We ran LDA on a Pb2SnSe2Te(110) slab (space group I4/mmm) (9.2 Å slab) and found that its average nearest-neighbour interatomic distance is 2.946 angstrom, its geometric slab thickness excluding atomic radii is 6.090 angstrom and its shortest nearest-neighbor distance is 2.892 angstrom.
We ran LDA on a (10-10) film of gallium arsenide (thickness ~10 Å, P replacing the outermost As atoms) and found that its average nearest-neighbour interatomic distance is 2.354 angstrom, its thickness t measured between outermost atomic centres is 8.126 angstrom and its nearest-neighbour distance from a substitution site to the rest of the slab is 2.245 angstrom.
We ran PBE on a (100) slab of cobalt gold silicide CoAuSi2 (space group Pmn21) (7.0 Å slab) and found that its average nearest-neighbour interatomic distance is 2.292 angstrom, its geometric slab thickness excluding atomic radii is 5.875 angstrom and its shortest nearest-neighbor distance is 2.182 angstrom.
When the (11-20) surface of CaGa2GeTe (space group P63mc) (4.2 Å film) is calculated with PBE, the average nearest-neighbour interatomic distance is 2.640 angstrom, the geometric slab thickness excluding atomic radii is 2.622 angstrom and the shortest nearest-neighbor distance is 2.433 angstrom.
We ran PBE+D3(BJ) on a sheet of HfZrS4 (space group C2/m) (3 layers) and found that its average nearest-neighbour interatomic distance is 2.544 angstrom, its thickness t measured between outermost atomic centres is 14.42 angstrom and its mean interlayer distance is 5.750 angstrom.
When the (0001) surface of Li3Ga2 (space group R-3m) (18.4 Å film) is calculated with PBEsol (remark: doubtful), the average nearest-neighbour interatomic distance is 2.609 angstrom.
We ran PBE on a pyrite-type zinc diselenide(110) slab (6.7 Å slab) and found that its average nearest-neighbour interatomic distance is 2.457 angstrom, its geometric slab thickness excluding atomic radii is 6.539 angstrom and its shortest nearest-neighbor distance is 2.415 angstrom.
We ran PBE on a hexagonal close-packed lithium(0001) slab (7.6 Å slab) and found that its average nearest-neighbour interatomic distance is 2.984 angstrom, its geometric slab thickness excluding atomic radii is 4.830 angstrom and its shortest nearest-neighbor distance is 2.984 angstrom.
When a Mg4SiGe(101) slab (space group P4/mmm) (7.2 Å slab) is calculated with LDA, the average nearest-neighbour interatomic distance is 2.679 angstrom, the geometric slab thickness excluding atomic radii is 5.085 angstrom and the shortest nearest-neighbor distance is 2.645 angstrom.
We ran r²SCAN on a (11-20) slab of tantalum niobium carbide TaNbC2 (space group R-3m) (6.3 Å slab) and found that its average nearest-neighbour interatomic distance is 2.111 angstrom, its geometric slab thickness excluding atomic radii is 4.713 angstrom and its shortest nearest-neighbor distance is 2.066 angstrom.
When a L21 MnAu2Al(110) slab (4.5 Å slab) is calculated with PBE, the average nearest-neighbour interatomic distance is 2.732 angstrom, the geometric slab thickness excluding atomic radii is 2.394 angstrom and the shortest nearest-neighbor distance is 2.709 angstrom.
When a C49 hafnium digermanide(001) slab (7.5 Å slab) is calculated with r²SCAN, the average nearest-neighbour interatomic distance is 2.615 angstrom, the geometric slab thickness excluding atomic radii is 5.835 angstrom and the shortest nearest-neighbor distance is 2.503 angstrom.
When a (010) slab of iridium platinum silicide IrPtSi2 (space group Pmc21) (6.1 Å slab) is calculated with PBE, the average nearest-neighbour interatomic distance is 2.336 angstrom, the geometric slab thickness excluding atomic radii is 6.018 angstrom and the shortest nearest-neighbor distance is 2.313 angstrom.
We ran LDA on a Cu3Au-type Pt3Zn(111) slab (4.5 Å slab) and found that its average nearest-neighbour interatomic distance is 2.672 angstrom, its geometric slab thickness excluding atomic radii is 2.281 angstrom and its shortest nearest-neighbor distance is 2.660 angstrom.
When a Si2CGe(11-20) slab (space group R3m) (6.7 Å slab) is calculated with PBEsol, the average nearest-neighbour interatomic distance is 2.006 angstrom, the geometric slab thickness excluding atomic radii is 6.710 angstrom and the shortest nearest-neighbor distance is 1.832 angstrom.
We ran PBEsol on a (10-10) film of magnesium zinc oxide Mg2ZnO3 (~10 Å slab cut parallel to {211} of the cubic parent structure, with Ca occupying the outermost Mg sites) and found that its average nearest-neighbour interatomic distance is 2.056 angstrom, its thickness t measured between outermost atomic centres is 9.588 angstrom and its nearest-neighbour distance from a substitution site to the rest of the slab is 2.123 angstrom.
When the (100) surface of Ru5Rh2 (space group C2/m) (8.8 Å film) is calculated with r²SCAN, the average nearest-neighbour interatomic distance is 2.568 angstrom, the geometric slab thickness excluding atomic radii is 7.906 angstrom and the shortest nearest-neighbor distance is 2.506 angstrom.
We ran PBE on a TiSiC2(11-20) slab (space group P3m1) (4.8 Å slab) and found that its average nearest-neighbour interatomic distance is 1.892 angstrom, its geometric slab thickness excluding atomic radii is 3.379 angstrom and its shortest nearest-neighbor distance is 1.800 angstrom.
When a (11-20) slab of akimotoite (magnesium metasilicate) (space group R-3) (9.6 Å slab) is calculated with PBE, the average nearest-neighbour interatomic distance is 1.792 angstrom, the geometric slab thickness excluding atomic radii is 9.197 angstrom and the shortest nearest-neighbor distance is 1.628 angstrom.
When a Cu2AsBr(11-20) slab (space group P3m1) (3.5 Å slab) is calculated with PBEsol, the average nearest-neighbour interatomic distance is 2.261 angstrom, the geometric slab thickness excluding atomic radii is 2.665 angstrom and the shortest nearest-neighbor distance is 2.226 angstrom.
When a cubic cadmium sulfide(110) slab (space group F-43m) (12.6 Å slab) is calculated with PBE, the average nearest-neighbour interatomic distance is 2.523 angstrom, the geometric slab thickness excluding atomic radii is 10.81 angstrom and the shortest nearest-neighbor distance is 2.487 angstrom.
We ran PBEsol on a lithium indium telluride(11-20) slab (space group P3m1) (6.8 Å slab) and found that its average nearest-neighbour interatomic distance is 2.695 angstrom, its geometric slab thickness excluding atomic radii is 5.171 angstrom and its shortest nearest-neighbor distance is 2.625 angstrom.
When a (001) slab of scandium gallium nitride Sc2GaN3 (space group I4/mmm) (6.6 Å slab) is calculated with PBEsol, the average nearest-neighbour interatomic distance is 2.098 angstrom, the geometric slab thickness excluding atomic radii is 4.232 angstrom and the shortest nearest-neighbor distance is 2.080 angstrom.
When a (110) slab of TiVMnCo intermetallic (space group P4mm) (6.2 Å slab) is calculated with PBE, the average nearest-neighbour interatomic distance is 2.432 angstrom, the geometric slab thickness excluding atomic radii is 4.423 angstrom and the shortest nearest-neighbor distance is 2.363 angstrom.